We ran rev-vdW-DF2//r2SCAN+rVV10 on atomic F adsorbed on α-cristobalite SiO2(101) with 4.9 Cl per nm² (adsorbate loading of 0.61 per nm²) (remark: not checked against measurements; at best metastable, as a reacted form is lower in r2SCAN+rVV10) and found that its adsorption energy (negative if bound) is -0.92 eV and its adsorption energy (against half a free F2 molecule) is 0.26 eV.